First-principles data

lanthanum iridium boride LaIr3B2 (P6/mmm), DFT-r2SCAN optimised crystal structure by LAK -> ballistic conductance per area (across the (0001) plane) 0.474 ×10¹⁵ S/m², ballistic conductance per area (across the (10-10) plane) 0.329 ×10¹⁵ S/m², ballistic conductance per area (across the (11-20) plane) 0.326 ×10¹⁵ S/m², ballistic conductance per area (across the (10-11) plane) 0.444 ×10¹⁵ S/m²
W(NtBu)2(NMe2)2 adsorbed on hydroxylated monoclinic HfO2(-111), with 2.3 terminal OH and 2.3 bridging OH per nm², 0.57 intact molecules per nm² by r²SCAN+rVV10 (remark: at best metastable, as a reacted form is lower in r2SCAN+rVV10) -> deformation energy of the surface 1.26 eV, deformation energy of the adsorbate 2.34 eV, interaction energy of the deformed adsorbate and surface -5.66 eV, nonlocal dispersion term of the adsorption energy -1.27 eV
the aqueous cleavage of the Ge-O bond of Ge(OH)3-OGe(OH)3 (a cluster model of GeO2) by H2PO4⁻, 3 further explicit waters, etchant at 1 mol/L, associative path by r²SCAN-D4/SMD//B3LYP-D4 (remark: this method missed its lab check) -> Gibbs energy barrier at 25 °C (largest rise from the reactants or any minimum reached first) 34.4 kJ/mol, log10 of the Eyring rate per bond in s⁻¹ (25 °C, 1 mol/L of etchant) 6.8
the gas-phase dissociation AlMe2(CH2SiMe3)⁺ → AlMe(CH2SiMe3) + CH3⁺ by ωB97M-V//ωB97X-D3(BJ) (remark: not checked against measurements) -> dissociation energy at 0 K 5.18 eV
monoclinic (P21/c) Hf0.5Zr0.5O2 with La on 6.25% and Ge on 3.12% of cation sites and compensating vacancies on 1.56% of O sites, no applied stress, one SQS realization with cell contents Zr15Hf14La2GeO63 by r²SCAN+rVV10 (remark: not checked against measurements) -> energy relative to the polar Pca21 phase -16.9 meV per formula unit
H2O on GaN(10-10) where each outermost Ga holds one NH2 and each outermost N holds one H, 1.01 intact molecules per nm² by HSE06-D3//r²SCAN+rVV10 (remark: not checked against measurements) -> adsorption energy (negative if bound) -0.54 eV
one Pt atom on free-standing monolayer h-BN with a four-atom hole (one N and its three neighbours) whose 6 rim atoms each carry one H by HSE06+rVV10 on r²SCAN+rVV10 geometries (remark: not checked against measurements) -> barrier to pass through the sheet from where it lands 1.24 eV
bare Si(100), with buckled dimers (p(2×2)), recoil ejection of Si from the surface, kick along the outward normal to the Si atom, which has 3 Si-Si bonds to the surface and is outermost, 1.18 nm² cell at 0 K, one trajectory after a recoil of 8.431 eV by r²SCAN molecular dynamics -> kinetic energy of the Si along the normal (at 7.19 fs) 7.65 eV, kinetic energy of the Si along the normal (at 15.01 fs) 5.90 eV, kinetic energy of the Si along the normal (at 22.51 fs) 4.31 eV, kinetic energy of the Si along the normal (at 33.24 fs) 2.92 eV, kinetic energy of the Si along the normal (at 45.96 fs) 2.09 eV, kinetic energy of the Si along the normal (at 60.44 fs) 1.57 eV
rock-salt-structured MgO with Mg-site Be substitution (5 in 16 f.u.), stress-free P1 cell, most stable ordering found, pseudocubic frame with a ≤ b ≤ c by DFT-PBEsol (remark: the same calculation in r2SCAN+rVV10 missed its lab check; the rock-salt cell is probably only metastable) -> soft-mode frequency along a 402 cm-1, soft-mode frequency along b 378 cm-1, soft-mode frequency along c 424 cm-1, soft-mode share of the ionic permittivity along a 0.12, soft-mode share of the ionic permittivity along b 0.12, soft-mode share of the ionic permittivity along c 0.11
gas-phase reaction SnH3(OH) → SnH2 + H2O by transition-state theory on ωB97M(2)//PBE0-D3(BJ) (remark: not checked against measurements) -> log10 of the high-pressure rate constant in s⁻¹ (200 °C) -10.1, log10 of the high-pressure rate constant in s⁻¹ (300 °C) -6.0, log10 of the high-pressure rate constant in s⁻¹ (400 °C) -3.1
amorphous In-Ga-Zn-O (In:Ga:Zn = 1:3:2), O atom (bonded to 2 Ga and 1 Zn; 3.95 Å from the defect) at an O vacancy holding one H (charge -1; as H on metal; the missing O was bonded to 3 Ga; nearest metals Ga at 1.4 Å, In at 2.1 Å, Zn at 2.4 Å, Ga at 3.3 Å and Ga at 3.4 Å) by DFT-r2SCAN (remark: not checked against measurements; a learned potential made the glass; metals trap two of the electrons, and in HSE06 such forms are almost never as stable as charge +1; without the cell's charged background, about 0.2 eV higher per unit of positive charge; with the core hole its sign may differ) -> initial-state O 1s binding-energy shift (relative to its element's mean in the defect-free film) -0.34 eV, initial-state O 1s binding-energy shift (relative to the same atom without the defect) -0.61 eV
Cu (Fm-3m), substrate-free layer, 3.92 nm thick, parallel to the (111) plane, 19 atomic layers thick, [1-21] transport direction, T = 300 K by RPBE on rescaled r²SCAN geometries (remark: not checked against measurements) -> ballistic conductance per width (Fermi level shifted by -0.2 eV) 52.5 G₀/nm, ballistic conductance per width (Fermi level shifted by -0.1 eV) 53.1 G₀/nm, ballistic conductance per width (Fermi level shifted by +0.1 eV) 53.7 G₀/nm, ballistic conductance per width (Fermi level shifted by +0.2 eV) 53.8 G₀/nm
NH2/NH-terminated β-Si3N4(0001) (6.0 NH2 nm⁻², 6.0 NH nm⁻²), band of the C-H stretch of CH3 bonded to N (mixed with the symmetric C-H stretch of CH3 bonded to N; the 3rd highest in wavenumber of 3 such; 2 modes per cell) at the reacting site after the step N-H* + Hf(NMe2)4 → N-Hf(NMe2)3* + HNMe2, lateral cell size 1.5 nm² by rev-vdW-DF2 (remark: not checked against measurements; the product may have lower forms) -> infrared intensity (per cell, field normal to the surface) 6.0 km/mol
amorphous In-Ga-Zn oxide (In:Ga:Zn = 3:1:1), H atom (of a hydroxyl; nearest O at 0.971 and 2.14 Å; its O has Ga at 2.03 Å (which has 6 O), In at 2.18 Å (4 O), In at 2.22 Å (6 O)) at interstitial H (charge -1; as a hydroxyl; nearest metals Ga at 2.3 Å, In at 2.5 Å, In at 2.5 Å, In at 2.8 Å and Ga at 2.9 Å) by LAK on r²SCAN geometries (remark: such values missed their lab check, which had only other elements; a learned potential made the glass; it may ionize in a larger cell; metals trap two of the electrons, and in HSE06 such forms are almost never as stable as charge +1; includes a lasting rearrangement of the glass) -> quadrupole coupling C_Q of ²H 0.280 MHz, field-gradient asymmetry η 0.04
gas-phase reaction Al(C2H5)2(CH3O) → AlH(C2H5)2 + HCHO by optB88-vdW//PBE0-D3(BJ) (remark: not checked against measurements) -> reaction enthalpy at 298 K 216.2 kJ/mol
gas-phase ion-pair formation e⁻ + HfCpBr → HfBr⁺ + Cp⁻ + e⁻ by CCSD(T)//ωB97X-D3(BJ) (remark: not checked against measurements; a ground state's spin is unsure) -> thermochemical threshold energy at 0 K 9.84 eV